DFT results

Task: estimate the PET-OMAD-S+D3(BJ) (machine-learned potential) result for TeSeO6 (No. 148) (uniaxial strain ε = +2.4% along [0001]).
Answer: energy difference ΔE with respect to the unstrained lattice 3.611 meV atom⁻¹ and uniaxial stress (+ tensile, − compressive) 4.766 GPa

Task: estimate the PET-OMAD-S (machine-learned potential) result for Ca3AlN3 (No. 123) (uniaxial strain ε = -1% along [001]).
Answer: energy difference ΔE with respect to the unstrained lattice 0.694 meV atom⁻¹ and uniaxial stress (+ tensile, − compressive) -1.414 GPa

Task: estimate the GFN1-xTB (tight binding) result for ordered Sn0.25Si0.75 (No. 160) (+1.6% isotropic strain within the (0001) plane).
Answer: energy difference ΔE with respect to the unstrained lattice 5.059 meV atom⁻¹ and mean in-plane stress σ∥ (positive = tensile) 2.081 GPa

Q: What does PBEsol give for Cu5In (No. 12) (under biaxial strain of +3% in the (001) plane, other dimensions fixed) (remark: doubtful: two programs disagree under PBEsol)?
A: The energy difference ΔE with respect to the unstrained lattice is 21.02 meV atom⁻¹.

Task: estimate the LAK result for Ta2PtPd (No. 65) (+1% isotropic strain within the (001) plane) (remark: doubtful).
Answer: energy difference ΔE with respect to the unstrained lattice 4.608 meV atom⁻¹

Task: estimate the PET-OMat-S (machine-learned potential) result for half-Heusler TaFeSb (No. 216) (+0.8% isotropic strain within the (111) plane).
Answer: energy difference ΔE with respect to the unstrained lattice 1.659 meV atom⁻¹ and mean in-plane stress σ∥ (positive = tensile) 1.956 GPa

Q: What does PBEsol give for RuIn3 (P42/mnm) (+0.8% uniaxial strain along [110])?
A: The energy difference ΔE with respect to the unstrained lattice is 0.586 meV atom⁻¹ and the uniaxial stress (+ tensile, − compressive) is 1.059 GPa.

Task: estimate the r2SCAN result for ordered Hg0.25Zn0.75S0.5Se0.5 (No. 6) (uniaxial strain ε = +1% along [100]).
Answer: energy difference ΔE with respect to the unstrained lattice 0.724 meV atom⁻¹ and uniaxial stress (+ tensile, − compressive) 1.024 GPa